Calculated properties

Calculations on the reaction CH3NHC* → CH2NHC* + H* on Si-terminated CoSi2(111) with optB88-vdW//rev-vdW-DF2 (remark: not checked against measurements) yield a reaction energy (each species adsorbed separately) of 0.14 eV.
Calculations on Ag on Ga's site in CuAu-ordered GaAlAs2 in P-4m2 (an ordered alloy) with r²SCAN with HSE06 band edges (remark: less sure for a partly filled d or f shell) yield a transition level above valence band (0/-1) of 0.33 eV, a transition level below conduction band (0/-1) of 1.52 eV, a transition level above valence band (-1/-2) of 0.89 eV and a transition level below conduction band (-1/-2) of 0.95 eV.